DFT results

According to optB88-vdW//rev-vdW-DF2, the reaction SiOH* → OH* + Si* on Ru/Si-terminated CsCl-type RuSi(110) (remark: the same calculation in rev-vdW-DF2 missed its lab check; no saddle was found on the path) has a proposed-path barrier height above the adsorbed initial state of 1.21 eV.
According to LC-ωPBE-D3(BJ)/SMD//B3LYP-D4 with no outer waters and a literature proton hydration energy, the aqueous deprotonation with ligand loss [Ce(OH)$_2$(H$_2$O)$_5$]⁺ → [Ce(OH)$_3$(H$_2$O)$_3$] + H$_2$O + H⁺ (remark: the same calculation in ωB97M-V/SMD missed its lab check; the method's mean absolute error on like measurements is 4.1 log units) has a dissociation constant (pKa, 25 °C) of 12.7.
According to r2SCAN+rVV10, the H$_2$S adsorption complex on OH-covered amorphous Al$_2$O$_3$, with 7.2 OH groups/nm² (molecular adsorption, coverage 0.90 nm⁻²) (remark: one small patch, and a learned potential made the glass; the surface is metastable, as it has a lower form) has an E$_{def}$(surface) of 0.05 eV, a deformation energy of the adsorbate of 0.02 eV, an interaction energy of the deformed adsorbate and surface of -0.69 eV, a non-local van der Waals contribution to the adsorption energy of -0.12 eV, a ΔZPE of adsorption of 0.07 eV and a highest harmonic wavenumber of the adsorbate of 2522 cm⁻¹.
At the r2SCAN+rVV10//rev-vdW-DF2 level, the loss of one H atom from adsorbed CH$_3$CH$_2$CH$_2$CH$_3$ to the Ru(0001) surface, leaving CH$_3$CH$_2$CH$_2$CH$_2$* and H* (remark: not checked against measurements) shows an energy change of the surface reaction, each species adsorbed on its own of -0.36 eV.